Simulation summary

r2SCAN run on interstitial O in amorphous InGaZnO4 of low density (5.53 g/cm³), at a site where it rests at charge 0 as a peroxide ion, with O bonded to Zn at 1.96 Å, In at 2.13 Å, and O bonded to In at 2.18 Å, In at 2.24 Å, In at 2.33 Å (remark: a learned potential made the glass; not checked against measurements, and a related check on crystals missed; the RPA puts such levels lower in energy; one site in one model; includes a lasting rearrangement of the glass) finished: transition level below conduction band (0/-2) = 0.75 eV